| Formula | Space group | Theory | Remark | Relative total energy (Pna21 phase taken as zero) [meV/atom] |
|---|---|---|---|---|
| Sc2O3 | R-3c | DFT-PBE | doubtful: it includes the strain energy of another functional's geometry | -42.24 |
| MgN2Si | R-3m | PET-OMat-S+D3(BJ) (machine-learned potential) | - | 208.3 |
| stishovite (SiO2) | P42/mnm | MS2 | doubtful: it includes the strain energy of another functional's geometry | 74.36 |
| α-NaFeO2-type InLiSe2 | - | DFT-r2SCAN | - | 64.55 |
| GeN2Zn | P3m1 | PET-OMat-S (machine-learned potential) | - | 182.7 |